Simulation summary

amorphous InGaZnO4, reaction Ga-O + H2O → Ga-OH + H-O of one molecule with one Ga-O bond, at one 1.84 Å bond picked as typical, with the attacked Ga bonded to 4 O, and the leaving O to 2 Ga and 1 Zn at angles of 118° and 122° to the bond, at the transition state | r2SCAN+rVV10 (remark: a learned potential made the glass; other bonds change too; the attacked bond doesn't fully break) | Bader charge of the attacked Ga 1.85 e | Bader charge of the leaving O -1.30 e | Bader charge of the molecule's O -1.27 e | Bader charge of the transferred H 0.62 e